First-principles data

Compound, Space group, System, Functional, Result
KGd2H2S2, P63/mmc, -, r2SCAN, surface energy of the lowest termination of the easiest face 0.41 J/m²; work function of the lowest termination of the easiest face 2.97 eV
Ca7Y5Os4O24, #1, -, r2SCAN, largest atomic moment 1.29 μB; magnetisation 0.00 T; size of the spin polarisation at Fermi level 6 %; lead of parallel spins over the best other order -12 meV per magnetic atom
BaSe2, #205, -, r²SCAN+rVV10, net moment 0.00 μB/atom
Cr2MnGeC6Te2, P3m1, -, r2SCAN, volume 16.9 Å³/atom
NiP4, P21/c, interstitial H, r2SCAN, binding energy of one added H atom -0.78 eV; volume that one added H atom takes up 10.7 Å³; change of the cell's net moment with one H atom added 0.00 μB
MoTe2O7, #31, -, DD-r²SCANH with spin-orbit coupling, excess of the least direct gap over the band gap by DD-r2SCANH 0.17 eV
WPN, P-6m2, -, HSE06, volume 12.2 Å³/atom
GeTa52Se27, #79, -, r²SCAN+D4, energy of formation -0.47 eV/atom